Calculated properties

C<sub>8</sub>H<sub>8</sub>N<sub>2</sub>O<sub>2</sub> (P-1, no. 2) by r2SCAN+rVV10 → energy separation between the two highest valence bands 0.00 eV
C10H4ClNO2S2 (Pnma) by r2SCAN+rVV10 → energy separation between the two highest valence bands 0.00 eV
KSnP (P6<sub>3</sub>mc, no. 186) by r2SCAN+rVV10 → energy separation between the two highest valence bands 0.75 eV
C13H10N4S (C2/c) by r2SCAN+rVV10 → energy separation between the two highest valence bands 0.03 eV
Ag<sub>2</sub>CuRhCl<sub>6</sub> (P1, no. 1) by r2SCAN+rVV10 → energy separation between the two highest valence bands 0.05 eV
C<sub>21</sub>H<sub>21</sub>NO (P1, no. 1) by r2SCAN+rVV10 → energy separation between the two highest valence bands 0.39 eV
C3H4N2S (Pbca) by r2SCAN+rVV10 → energy separation between the two highest valence bands 0.00 eV
Ca<sub>2</sub>YPaSb<sub>4</sub> (P2/m, no. 10) by r2SCAN+rVV10 → energy separation between the two highest valence bands 0.00 eV
FrRb<sub>2</sub>F<sub>3</sub> (Immm, no. 71) by r²SCAN → energy separation between the two highest valence bands 0.15 eV
TmSbO<sub>4</sub> (P2<sub>1</sub>/c, no. 14) by r²SCAN → energy separation between the two highest valence bands 0.00 eV
Na<sub>3</sub>CdIn<sub>3</sub>Br<sub>8</sub> (R-3m, no. 166) by r2SCAN+rVV10 → energy separation between the two highest valence bands 0.24 eV
C<sub>13</sub>H<sub>13</sub>N (P2<sub>1</sub>, no. 4) by r2SCAN+rVV10 → energy separation between the two highest valence bands 0.00 eV
AgMgRhF<sub>6</sub> (P-31c, no. 163) by r²SCAN → energy separation between the two highest valence bands 0.00 eV
PmCuOS (P4/nmm, no. 129) by r²SCAN → energy separation between the two highest valence bands 0.00 eV
SrHfSi2O7 (#14) by r²SCAN → energy separation between the two highest valence bands 0.01 eV
ZnInAlTe<sub>3</sub>Se (P1, no. 1) by r2SCAN+rVV10 → energy separation between the two highest valence bands 0.03 eV